Formula & Method & Remark & Intrinsic forward barrier from the minimum immediately before the transition state [eV] & Reverse reaction barrier, E$_{b}$,rev, from the minimum reached by downhill relaxation from the TS to the product side [eV] \\
\hline
the reaction CH3CNHC* → CH3CNC* + H* on Ru(0001) & non-spin-polarized r2SCAN+rVV10//rev-vdW-DF2 in VASP & the same calculation in rev-vdW-DF2 missed its lab check; these minima needn't be the lowest & 1.090 & 0.880 \\